DFT (r2SCAN) run on CsRbBiF6 [P-31c, #163] finished: mean Bader charge (Cs) = 0.95 e, mean Bader charge (Rb) = 0.92 e, mean Bader charge (Bi) = 2.53 e, mean Bader charge (F) = -0.73 e
DFT (r2SCAN) run on Li2CaSiS4 [I-42m, #121] finished: mean Bader charge (Li) = 0.89 e, mean Bader charge (Ca) = 1.58 e, mean Bader charge (Si) = 2.72 e, mean Bader charge (S) = -1.52 e
r2SCAN+U run on Ba4CuRe2O12 [C2/m, #12] finished: mean Bader charge (Ba) = 1.63 e, mean Bader charge (Cu) = 1.27 e, mean Bader charge (Re) = 3.06 e, mean Bader charge (O) = -1.16 e
DFT (r2SCAN) run on La3Al3Ge2 [Cmcm, #63] finished: mean Bader charge (La) = 1.31 e, mean Bader charge (Ge) = -2.17 e
r2SCAN+U run on Fe2Cr3O12 [P-1, #2] finished: mean Bader charge (Fe) = 2.01 e, mean Bader charge (Cr) = 2.22 e, mean Bader charge (O) = -0.89 e
r2SCAN+rVV10 run on C6H8Cl2N2Pd [P2/c, #13] finished: mean Bader charge (N) = -1.10 e, mean Bader charge (H) = 0.26 e, mean Bader charge (Pd) = 0.70 e, mean Bader charge (C) = 0.10 e, mean Bader charge (Cl) = -0.59 e
DFT (r2SCAN) run on FrK2CoO2 [I4/mmm, #139] finished: mean Bader charge (Fr) = 0.72 e, mean Bader charge (K) = 0.80 e, mean Bader charge (Co) = 0.34 e, mean Bader charge (O) = -1.33 e
DFT (r2SCAN) run on Ta4AlC2P [P-6m2, #187] finished: mean Bader charge (Ta) = 1.38 e, mean Bader charge (Al) = -0.17 e, mean Bader charge (C) = -2.00 e, mean Bader charge (P) = -1.34 e
DFT (r2SCAN) run on Ni2CuAl [I4/mmm, #139] finished: mean Bader charge (Ni) = -0.83 e, mean Bader charge (Cu) = -0.24 e, mean Bader charge (Al) = 1.91 e
DFT (r2SCAN) run on PuRhAsH [P4/nmm, #129] finished: mean Bader charge (Pu) = 1.48 e, mean Bader charge (Rh) = -0.34 e, mean Bader charge (As) = -0.52 e, mean Bader charge (H) = -0.62 e
r2SCAN+U run on Fe4Ti2O9 [P1] finished: mean Bader charge (Fe) = 1.70 e, mean Bader charge (Ti) = 2.36 e, mean Bader charge (O) = -1.28 e
DFT (r2SCAN) run on ScNiZn3 [Pm-3m, #221] finished: mean Bader charge (Sc) = 1.54 e, mean Bader charge (Ni) = -0.65 e, mean Bader charge (Zn) = -0.30 e
DFT (r2SCAN) run on Zr9Mo4Co [P6_3/mmc, #194] finished: mean Bader charge (Zr) = 0.82 e, mean Bader charge (Mo) = -1.28 e, mean Bader charge (Co) = -2.26 e
r2SCAN+rVV10 run on InBrCl4 [C2/c, #15] finished: mean Bader charge (In) = 1.73 e, mean Bader charge (Br) = 0.19 e, mean Bader charge (Cl) = -0.48 e
DFT (r2SCAN) run on Y2ScInS6 [R3, #146] finished: mean Bader charge (Y) = 2.07 e, mean Bader charge (Sc) = 1.90 e, mean Bader charge (In) = 1.47 e, mean Bader charge (S) = -1.25 e
DFT (r2SCAN) run on Zr5Pd [Cmmm, #65] finished: mean Bader charge (Zr) = 0.38 e, mean Bader charge (Pd) = -1.88 e